Within r²SCAN+rVV10, a single Al adatom on Ta(110) under 3% of biaxial tension is found to have a d_min(adatom–Ta) at the saddle point of the lowest-energy hopping path of 2.61 Å, an elevation above the unadsorbed surface's outermost atom at the activated state of the easiest hop of 1.93 Å, a q_Bader at the saddle point of the easiest hop of 0.09 e and a magnitude of the adatom's Hirshfeld magnetic moment (spin only) at the easiest hop's transition state of 0.00 μB.